rhombohedral CsNdTe2 [R-3m], (10-11) face, terminated by a half-occupied layer of Cs over Te, from the bulk band edges by HSE06 (remark: 4f levels left out) => VBM depth below vacuum 4.39 eV
m-ZrO2, La_{Zr}-Mg_{Zr} by HSE06 => metastable trap level E_t − E_v (-2/-3) 1.70 eV, metastable trap depth E_c − E_t (-2/-3) 3.51 eV